{"compound": "intermetallic Nb₆GaSn", "space_group": "Pm3̄", "method": "r²SCAN", "calculated energy gap [eV]": 0.00}
{"compound": "zinc tantalum oxide Zn₂Ta₂O₇", "space_group": "C2", "system": "non-spin-polarized", "method": "r2SCANh", "calculated energy gap [eV]": 4.81}
{"compound": "GeO₅SnSr", "space_group": "C2/c", "method": "HSE06", "calculated energy gap [eV]": 4.44}
{"compound": "GeN₃P", "space_group": "P2₁", "method": "HSE06", "calculated energy gap [eV]": 5.54}